Calculated properties

Calculations on HfPt5 (space group Cmmm) with HSE06 yield a formation enthalpy of -0.87 eV per atom.

Calculations on ScNbO4 (space group I41/a) with HSE06 yield a formation enthalpy of -3.24 eV per atom.

With MACE-MPA-0+D3(BJ) (machine-learned potential), we obtain for PbAsO2I (space group Cmcm, No. 63) a formation enthalpy of -1.22 eV per atom.

With PET-OMAD-S (machine-learned potential), we obtain for In2B4As3Bi3 (space group P3m1, No. 156) a formation enthalpy of 0.47 eV per atom.

With LDA, we obtain for Bi4Te3S3 (space group Pmn21) a formation enthalpy of -0.22 eV per atom.

Calculations on Al2ZnY3 (space group P4/mmm, No. 123) with HSE06 yield a formation enthalpy of -0.48 eV per atom.

Calculations on Mg4PbTe3Se2 (space group C2/m, No. 12) with PBEsol+D3(BJ) (remark: doubtful: it includes the strain energy of another functional's geometry) yield a formation enthalpy of -0.85 eV per atom.

Calculations on Nb5Ta2Ti (space group I4/mmm, No. 139) with r2SCAN yield a formation enthalpy of 0.02 eV per atom.

Calculations on Ti3HfP2 (space group I4mm, No. 107) with HSE06 (remark: doubtful: it includes the strain energy of another functional's geometry) yield a formation enthalpy of -1.18 eV per atom.

Calculations on HgNaCsF6 (space group P3m1, No. 156) with r2SCAN+rVV10 (remark: doubtful: it includes the strain energy of another functional's geometry) yield a formation enthalpy of -1.88 eV per atom.

With SCAN, we obtain for SnNiSb (space group R-3m, No. 166) (remark: doubtful: it includes the strain energy of another functional's geometry) a formation enthalpy of -0.11 eV per atom.

Calculations on AlTiSi (space group P3212, No. 153) with PET-OMat-S (machine-learned potential) yield a formation enthalpy of -0.37 eV per atom.

With r2SCAN+SOC, we obtain for ZnRhHf4 (space group P4/mmm, No. 123) a formation enthalpy of -0.44 eV per atom.

With PBEsol, we obtain for InAl3P3As (space group Pmm2) a formation enthalpy of -0.44 eV per atom.

Calculations on vacancy-ordered double perovskite Cs2PbCl6 (space group Fm-3m) with PET-MAD-S 1.6 (machine-learned potential) yield a formation enthalpy of -1.63 eV per atom.

With PET-OMat-S (machine-learned potential), we obtain for GaIn4N2Sb3 (space group R3m, No. 160) a formation enthalpy of 0.21 eV per atom.